Calculated properties

formula & space group & case & theory & remark & result \\
\hline
Ba1 O2 Zn1(011) surface & #63 & - & r²SCAN & on (011), next to Ba and O & r2SCAN activation energy for H$_2$ dissociation from the gas phase 0.21 eV; r2SCAN activation energy for dissociation of adsorbed H$_2$ 0.32 eV; r²SCAN transition state energy for dissociative chemisorption of H$_2$ 0.21 eV; r2SCAN dissociative adsorption energy of H$_2$ (adjacent fragments) 0.10 eV \\
Fe1 Si2 Ti1 & #55 & - & r²SCAN & - & heat of formation -0.56 eV per atom \\
B1 Co1 Cr1(100) surface & #62 & - & r²SCAN & - & surface formation energy 3.05 J/m² \\
ordered Ba$_{0.5}$Sr$_{0.5}$SnS$_2$ & #7 & - & HSE & - & calculated bandgap 2.11 eV \\
RhV4S8 & P-1 & (1-10) surface & r²SCAN & - & H$_2$ adsorption energy ΔE$_{ads}$ in the molecular state from r2SCAN -0.48 eV \\
Br1 Cu1 Hg1 Se1 & #51 & hydrogen at an interstitial site & r2SCAN, against HSE06's band edges & - & donor ionization energy 1.01 eV; energy separation between the deepest defect level and the nearest band edge 0.73 eV; acceptor level position above E$_v$ 1.21 eV; defect formation energy of interstitial hydrogen in the +1 charge state for E$_F$ at the top of the valence band 0.70 eV \\
C9 Cu1 Hf2 N2 Ta8 & #166 & - & r²SCAN & - & magnetic moment per atom 0.00 μ_B/atom \\
Al2 Cs1 Ga2 Ir4 & #129 & - & r2SCAN+rVV10 & - & heat of formation -0.58 eV per atom \\